DFT results

The reaction Si2H6(g) + H* → SiH3* + SiH4(g) (exchange with a surface group; the molecule's Si atom gives one of its own H atoms to the leaving group, and takes the surface's) at a surface Si atom on H-covered Si(001)-2×1, with one Ge atom just under the site (2.36 nm² cell) was studied in r2SCAN+rVV10, where its ΔZPE‡ (transition state minus adsorbed state) equals -0.04 eV, its ZPE(TS) − ZPE(separated reactants) equals 0.00 eV, its zero-point energy correction to the adsorption energy before reaction equals 0.04 eV and its zero-point vibrational energy (ZPVE) correction to the reaction energy between separated reactants and separated products equals -0.01 eV.

Within r2SCAN+rVV10, the etch step (*O)3Si(OH) + H2O(g) → (*O)2Si(OH)2 + *OH (H2O breaking the Si-O back bond, with a neighbouring group of the surface as the proton's relay) on (101)-oriented α-cristobalite SiO<sub>2</sub> with 4.9 single surface silanol groups per square nanometer (1.63 nm² supercell) is found to have a ΔZPE‡ (relative to the adsorbed state) of -0.10 eV, a ΔZPE (separated reactants → TS) of 0.01 eV, a ZPE correction to the reactant adsorption energy of 0.11 eV and a ZPE correction to ΔE<sub>rxn</sub> (product relative to separated reactants) of 0.11 eV.

Within r2SCAN+rVV10, the reaction O-H* + ZrCp(NMe2)3 → O-Zr(C5H5)(NMe2)2* + HNMe2 (first ligand exchange) on amorphous HfO<sub>2</sub> with 6.7 OH/nm² (surface cell area 1.19 nm²) (remark: one patch of a glass that a learned potential made) is found to have a ΔZPE‡ (transition state minus adsorbed state) of -0.10 eV, a ZPE(TS) − ZPE(separated reactants) of -0.07 eV and a zero-point energy correction to the adsorption energy before reaction of 0.03 eV.

Within r2SCAN+rVV10, the etch step *AlCl + HCl(g) → *AlCl-Cl + H (on 1 O) (HCl splitting its H-Cl bond; once the site has reacted with 1 HCl) on clean (0001) facet of α-Al<sub>2</sub>O<sub>3</sub> (surface unit cell of 1.37 nm²) is found to have a zero-point energy correction to the activation barrier, relative to the adsorbed state of -0.01 eV, a ΔZPE of the transition state relative to the separated reactants of 0.03 eV, a zero-point correction to the adsorption energy before reaction of 0.04 eV and a ZPVE correction to ΔE<sub>rxn</sub> (product relative to separated reactants) of 0.11 eV.